formula	functional	interfacial energy per unit area (γ_int) [J m⁻²]
NiSi2–AlP(001) interface	r2SCAN	0.53